Task: estimate the LAK + Landauer transport result for Ru at the Σ3(111)[1-10] symmetric tilt CTB of fcc Ir (substituting for Ir, 5.21 solute atoms per nm²) (remark: the same calculation in r2SCAN missed its lab check on pure metals' clean boundaries; the solute hardly binds there; the solute's site lies off the boundary plane; may not be converged).
Answer: specific resistance added to the clean boundary's 0.0368 fΩ m², specific resistance 0.136 fΩ m², mean electron reflection probability 20.2 % and Landauer conductance per area 1.483 ×10¹⁵ S/m²

Q: What does r2SCAN molecular dynamics give for the recoil ejection of S from the surface of clean Mo(110) surface after addition of 7.2 S/nm² (kick along the outward normal to the S atom, which has 4 S-Mo bonds to the surface and lies 0.01 Å below the highest atom, 0.84 nm² cell at 0 K) (remark: not checked against measurements)?
A: The outward kinetic energy left to the S once it has escaped (estimated after a recoil of 6.345 eV) is 0.16 eV and the outward kinetic energy left to the S once it has escaped (estimated after a recoil of 8.582 eV) is 2.51 eV.

Q: What does r2SCAN+rVV10 give for the band of the O-H stretch of weakly hydrogen-bonded OH bonded to Ga (one mode per cell) at the reacting site after the step O-ZrCl3* + H2O → O-ZrCl2(OH)* + HCl (earlier: ZrCl4 binds at O-H and loses Cl as HCl) on amorphous InGaZnO4 with a surface OH density of 6.9 nm⁻² (1.2 nm² cell) (remark: such values missed their lab check in r2SCAN+rVV10; one small patch, and a learned potential made the glass; other bonds also changed, which the equation doesn't show; the product may have lower forms; rough for a hydrogen-bonded group)?
A: The anharmonic wavenumber (Morse estimate) is 3528 cm-1.

Task: estimate the PBE0-D3(BJ)//ωB97X-D3(BJ) result for the gas-phase dipolar dissociation e⁻ + Nb(tBu)Cl4 → NbCl4⁻ + tBu⁺ + e⁻ (remark: not checked against measurements).
Answer: thermochemical threshold energy at 0 K 5.30 eV

Task: estimate the rev-vdW-DF2 result for an ordered monolayer of the sulfonic acid C18H38O3S (R-SO3H → RSO3* + H*, R = octadecyl, H* on a surface anion) on uncoated beta-Ga2O3(010) (4.37 molecules per nm², 3 per cell) (remark: not checked against measurements; the uncoated surface has a lower, rebuilt form).
Answer: reaction energy per molecule (from the uncoated surface and the gas, negative if favourable) -4.12 eV and reaction energy per area (from the uncoated surface and the gas, negative if favourable) -18.0 eV/nm²

Task: estimate the RPBE//r2SCAN+rVV10 result for the etch step CF3I(g) → CF2 (near the surface, with no covalent bond to it) + F (on 1 Si) + I (on 1 C and 1 Si) (CF3I breaking its C-I bond) on clean 4H-SiC(11-20) (1.07 nm² cell) (remark: not checked against measurements).
Answer: activation barrier (from the adsorbed state) 0.54 eV, transition-state energy (relative to the separated reactants) 0.27 eV and reverse barrier 0.95 eV

Task: estimate the LAK on r2SCAN geometries result for an O atom (neighbours Ga at 1.82 Å (which has 5 O), Ga at 1.86 Å (5 O), In at 2.07 Å (5 O); 3.01 Å from the defect) at an O vacancy (charge 0; the missing O was bonded to 1 In and 2 Ga; nearest metals Ga at 1.6 Å, Ga at 1.6 Å, In at 2.3 Å, Ga at 3.5 Å and Ga at 3.8 Å) in amorphous In-Ga-Zn-O (In:Ga:Zn = 2:3:1) (remark: such values missed their lab check; a learned potential made the glass; the sign means little, as η is near 1).
Answer: quadrupole coupling C_Q of ¹⁷O 4.23 MHz and field-gradient asymmetry η 0.94

Q: What does LAK on r2SCAN geometries give for an In atom (bonded to 6 O; 3.52 Å from the defect) at interstitial H (charge -1; as H on metal; nearest metals Zn at 1.6 Å, In at 1.9 Å, Zn at 2.7 Å, Zn at 3.0 Å and Zn at 3.1 Å) in amorphous In-Zn oxide (In:Zn = 1:3) (remark: such values missed their lab check, which had only other elements; a learned potential made the glass; usually not the lowest form at this charge; the sign means little, as η is near 1)?
A: The quadrupole coupling C_Q of ¹¹⁵In is -336 MHz.

Task: estimate the HSE06 hybrid DFT result for a defect pair of a Hf-for-Al substitution and a Ge-for-Al substitution (Hf_Al–Ge_Al) in wurtzite AlN (space group P63mc) (charge -1, spin 1/2, about Cs symmetry, nucleus: Al with 4 N at 1.86 to 1.90 Å, 3.33 Å from the atom with the most spin, mean of 2 alike) (remark: the isotropic part lacks core polarization).
Answer: principal ²⁷Al hyperfine value (smallest in size) 23.7 MHz, principal ²⁷Al hyperfine value (middle in size) 24.0 MHz and principal ²⁷Al hyperfine value (largest in size) 28.3 MHz

Q: What does optB88-vdW//rev-vdW-DF2 give for the reaction Al(C2H5)2(EtCp)* → Al(C2H5)(EtCp)* + C2H5* on Al-terminated Ni2Al3(10-11) (remark: the same calculation in rev-vdW-DF2 missed its lab check; an adsorbate's ring lies on the surface, and has nearly left its metal)?
A: The activation barrier from the adsorbed reactant is 0.76 eV.

Task: estimate the r2SCAN+rVV10 result for one Si atom on free-standing monolayer 1H-WS2 with a double S vacancy spanning both faces at minimum separation (at the transition state for passing through) (remark: bonds of the sheet break open).
Answer: net spin moment 0.00 μB

Task: estimate the PBEsol ΔSCF on HSE06 geometries result for an O atom (bonded to 2 Si at 1.65 to 1.67 Å with an angle of 170°; 1.4 Å from the defect's centre; 2.5 Å into the amorphous Si4O5N2 from the interface) at an O vacancy with added F (charge 0; spin moment 1 μB; 2.1 Å into the amorphous Si4O5N2 from the interface) in a stack of Si4O5N2/Si(001) (remark: atoms' shifts narrowly missed their lab check; one small model of the interface).
Answer: initial-state part of the O 1s shift (relative to the mean line inside the amorphous Si4O5N2 without the defect) 0.63 eV and final-state (screening) part of the O 1s shift (relative to the mean line inside the amorphous Si4O5N2 without the defect) -0.37 eV

Q: What does r2SCAN ΔSCF on r2SCAN+rVV10 geometries give for a Si atom (in SiH2; bonded to 2 H, and to 3 Cu of the surface) of the adsorbed product of the step SiH2Cl* → SiH2* + Cl* (earlier: SiH2Cl2 dissociates at its bond to Cl) on bare Cu(111) (coverage 1.14 per nm²) (remark: its lab check passed, but had no case like this; the product may have lower forms)?
A: The core-level Si 2p3/2 binding energy (from the Fermi level, calibrated to one measured line) is 99.07 eV.

Q: What does HSE06 hybrid DFT give for oxygen vacancy near the a-ZrO2/a-Al2O3 interface (0.1 Å into the amorphous Al2O3 from interface 1) (remark: one site in one model; a metastable level; the glass itself may hold the carrier; a nearby site is lower; a lower state of another sort isn't counted; this method missed its lab check)?
A: The transition level above valence band of amorphous ZrO2 (0/-1) is 4.38 eV.

Task: estimate the PBEsol on HSE06 geometries result for a defect pair of a Ta-for-Hf substitution and a N-for-O substitution (Ta_Hf–N_O) in ordered Hf0.5Zr0.5O2 (space group Pc) (polar orthorhombic phase, Hf and Zr in alternate (001) planes, charge -1, spin 1/2, on the O site with 2 Hf and 2 Zr at a mean 2.19 Å, about C1 symmetry, nucleus: O with 1 Ta at 2.07 Å, 1 Zr at 2.13 Å and 1 Hf at 2.15 Å, 2.07 Å from the atom with the most spin).
Answer: isotropic ¹⁷O hyperfine coupling a 3.38 MHz, axial ¹⁷O hyperfine coupling b (A∥ = a + 2b) -2.03 MHz, quadrupole coupling eQVzz/h of ¹⁷O 2.06 MHz and net spin on the atom (in its Voronoi cell) 0.028 electrons

Task: estimate the RPBE//r2SCAN+rVV10 result for the reaction O-Hf(MeCp)2(OMe)* + H2O → O-Hf(MeCp)(OH)(OMe)* + MeCpH (co-reactant's ligand exchange; following O-H* + Hf(MeCp)2Me(OMe) → O-Hf(MeCp)2(OMe)* + CH4; the grafted Hf is bonded to one O of the surface) on α-cristobalite SiO2(101) with 4.9 Q3 silanols (single Si-OH) per nm² (1.63 nm² cell) (remark: r2SCAN+rVV10 missed its lab check on barriers; a higher saddle may lie on the way).
Answer: activation barrier (largest rise from a minimum to a saddle) 1.15 eV, transition-state energy (relative to the separated reactants) 0.79 eV and reverse barrier (largest rise from a minimum to a saddle) 1.35 eV